{"formula": "LaCeY6Ag4", "sg": "I4/mmm, No. 139", "xc": "DFT (LDA)", "remark": "doubtful", "alloy formation enthalpy from the P4/mmm parent compounds LaY3Ag2 and CeY3Ag2 [meV atom⁻¹]": 6.409}